Computed values

W diffusion along the Mo Σ13(510)[001] symmetric tilt GB (bcc) by RPBE (remark: the same calculation in r2SCAN missed its lab check) -> substitutional W energy relative to the most stable W site there 0.00 eV, relative energy of the substitutional W–vacancy pair on Mo sites, referenced to the most stable W state there 1.15 eV, relative energy of the W interstitial or interstitialcy, referenced to the most stable W state there 1.35 eV